Calculated properties

With GGA-PBEsol, we obtain for a neutral Te vacancy (V<sub>Te</sub>) (5-fold site) in cerium ditelluride (CeTe<sub>2</sub>) (space group P4/nmm) (24-atom cell) a mean outward shift of the defect site's first shell of neighbours of 0.094 Å and a largest shift of a host atom of 0.100 Å.
With r2SCAN meta-GGA, we obtain for a neutral Sc-on-In antisite (Sc<sub>In</sub>) (site 1 of 3) in yttrium scandium indium nitride (YSc<sub>2</sub>In<sub>3</sub>N<sub>6</sub>) (space group P4mm) (48-atom cell) a mean outward shift of the defect site's first shell of neighbours of -0.038 Å and a largest shift of a host atom of 0.075 Å.
With GGA-PBEsol, we obtain for a neutral Co vacancy (V<sub>Co</sub>) (site 2 of 7) in Co<sub>7</sub>Ge<sub>2</sub>Si<sub>2</sub> (space group P3m1) (33-atom cell) a mean outward shift of the defect site's first shell of neighbours of -0.070 Å and a largest shift of a host atom of 0.742 Å.
Calculations on a neutral Br vacancy (V<sub>Br</sub>) in hexagonal lanthanum bromide (24-atom cell) with r2SCAN meta-GGA yield a mean outward shift of the defect site's first shell of neighbours of -0.040 Å and a largest shift of a host atom of 0.265 Å.
Calculations on a neutral Sb vacancy (V<sub>Sb</sub>) in HfZrCSb (space group P6<sub>3</sub>mc) (32-atom cell) with r2SCAN meta-GGA yield a mean outward shift of the defect site's first shell of neighbours of -0.013 Å and a largest shift of a host atom of 0.070 Å.
With r2SCAN meta-GGA, we obtain for a neutral Ba vacancy (V<sub>Ba</sub>) in barium lanthanum iron sulfide (BaLa<sub>2</sub>FeS<sub>5</sub>) (space group I4/mcm) (36-atom cell) a mean outward shift of the defect site's first shell of neighbours of 0.086 Å and a largest shift of a host atom of 0.107 Å.
Calculations on a neutral Ga vacancy (V<sub>Ga</sub>) (site 1 of 3) in intermetallic Ba<sub>2</sub>Zn<sub>3</sub>Ga<sub>4</sub>Sn (space group P-4m2) (30-atom cell) with r2SCAN meta-GGA yield a mean outward shift of the defect site's first shell of neighbours of 0.061 Å and a largest shift of a host atom of 0.252 Å.
With r2SCAN+D3(BJ), we obtain for a neutral Al vacancy (V<sub>Al</sub>) (site 2 of 4) in ordered Ga<sub>0.5</sub>Al<sub>0.5</sub>Se<sub>0.875</sub>S<sub>0.125</sub> (space group P3m1) (48-atom cell) a mean outward shift of the defect site's first shell of neighbours of -0.658 Å and a largest shift of a host atom of 1.274 Å.
Calculations on a neutral Pt-on-Pd antisite (Pt<sub>Pd</sub>) in intermetallic Hf<sub>2</sub>Pt<sub>3</sub>Pd<sub>3</sub> (space group P6<sub>3</sub>/mmc) (32-atom cell) with r2SCAN meta-GGA yield a mean outward shift of the defect site's first shell of neighbours of 0.001 Å and a largest shift of a host atom of 0.021 Å.
With r2SCAN meta-GGA, we obtain for a neutral Al vacancy (next to 4 As) in GaAlAsSb (space group P-4m2) (32-atom cell) a mean outward shift of the defect site's first shell of neighbours of -0.071 Å and a largest shift of a host atom of 0.094 Å.
With r2SCAN meta-GGA, we obtain for a neutral Cu-on-Ag antisite (Cu<sub>Ag</sub>) (site 2 of 4) in intermetallic Ag<sub>7</sub>Cu<sub>2</sub> (space group C2/m) (27-atom cell) a mean outward shift of the defect site's first shell of neighbours of -0.046 Å and a largest shift of a host atom of 0.094 Å.
Calculations on a neutral Zn-on-Mg antisite (Zn<sub>Mg</sub>) (12-fold site) in intermetallic Mg<sub>2</sub>ScZn (space group P4mm) (32-atom cell) with r2SCAN meta-GGA yield a mean outward shift of the defect site's first shell of neighbours of -0.052 Å and a largest shift of a host atom of 0.069 Å.
With r2SCAN meta-GGA, we obtain for a neutral Zn-on-Hg antisite in Cd2HgZnS4 (space group I-4) (32-atom cell) a mean outward shift of the defect site's first shell of neighbours of -0.185 Å and a largest shift of a host atom of 0.187 Å.
Calculations on a neutral Mn vacancy (V<sub>Mn</sub>) (site 2 of 2) in manganese platinum nitride (Mn<sub>3</sub>PtN) (space group P-4m2) (40-atom cell) with GGA-PBEsol yield a mean outward shift of the defect site's first shell of neighbours of -0.002 Å and a largest shift of a host atom of 0.080 Å.
Calculations on a neutral Ga-on-P antisite in GaAl4P4As (space group I-4) (40-atom cell) with HSE06 hybrid DFT yield a mean outward shift of the defect site's first shell of neighbours of 0.128 Å and a largest shift of a host atom of 0.159 Å.
Calculations on a neutral Ge vacancy (V<sub>Ge</sub>) (site 6 of 8) in ordered Sn<sub>0.2</sub>Ge<sub>0.8</sub> (space group Cm) (30-atom cell) with r2SCAN meta-GGA yield a mean outward shift of the defect site's first shell of neighbours of -0.439 Å and a largest shift of a host atom of 1.393 Å.